compound  system  theory  remark  calcium–carbon distance for the 2 closest carbon neighbors [angstrom]  Ca–C distance (3rd to 4th nearest C atoms) [angstrom]
cubic diamond (carbon)  Ca substitutional, neutral  DFT-r2SCAN  rough, as its electronic state depends on the k-points  1.84  2.06